Calculated properties

Crystal  Case  Method  Remark  Result
bare AlN(10-10)  surface Al atom (bonded to 3 N, and to P of the adsorbate; level with the adsorbate-free surface's top heavy atom) beside intact adsorbed PH3, coverage 1.08 per nm²  r²SCAN ΔSCF on r²SCAN+rVV10 geometries  its lab check passed, but had no case like this; its calibration, in a metal, may not carry over  EB(Al 2p3/2) (adsorbate-free surface E_vac = 0, calibrated to one experimental line) 77.93 eV
bare α-Al2O3(0001)  C atom (in CH3; bonded to 3 H, and to Al of the surface) of reacted AlMe2(OiPr) (split into C4H10AlO (on Al and O) and CH3 (on Al)), coverage 0.73 per nm²  r²SCAN on r²SCAN+rVV10 geometries  other products may be lower  ground-state Bader charge of C -0.73 e; Bader atomic charge q(C) in the core-hole final state, hole charge counted -1.33 e; extra electrons in the adsorbate's Bader volumes with the core hole relative to the ground state (overestimate of charge transfer) 0.17